crystal  case  method  remark  vertical transition level relative to the Si valence band maximum, q = 0 → -1 [eV]  ionic relaxation energy in charge state -1 after a vertical transition from charge state 0 [eV]  mass-weighted distortion ΔQ (0/-1) [amu^½ Å]
interstitially incorporated F close to where the SiO₂ film meets the Si(001) substrate in model 2  1.3 Å into Si, measured from interface 1, 2 Si bonds (q = +1), 1 Si bonds (q = -1)  DFT-HSE06  one site in one model; a metastable level; includes a wider rearrangement of the stack; its rebonding leaves an atom further out short of a bond; the defect moves or rebonds away from this site; its depth differs with its charge; this method missed its lab check; includes rebonding  1.31  0.87  21.8